Calculated properties

## Ta4VMo, (110) film, about 9 Å thick
PBEsol results
workfunction: 4.77 eV

## CaSc2Pd2 (P4/mbm), (100) surface, 11.7 Å film
HISS results
workfunction: 3.60 eV

## Nb3C2 (niobium carbide) (R-3c), (0001) surface, film thickness 10.0 Å
r2SCAN+SOC results
workfunction: 4.75 eV

## CaCu2As2 (calcium copper arsenide) (P-3m1), (11-20) surface, film thickness 6.0 Å
LDA results
workfunction: 4.26 eV

## Hf2VC3 (hafnium vanadium carbide) (P-3m1), (10-10) surface, film thickness 8.2 Å
v2-sregTM results
workfunction: 3.43 eV

## (100) intermetallic MnNi2Cu surface (I4/mmm), film thickness 3.6 Å
HSE06 results
remark: doubtful
workfunction: 4.26 eV

## Ca4Pt3Ag (R-3m), (10-10) surface, 7.1 Å film
r²SCAN results
workfunction: 3.04 eV

## MgLa2NbO6 (magnesium lanthanum niobium oxide) (R-3), (11-20) surface, film thickness 8.6 Å
PBEsol results
workfunction: 3.31 eV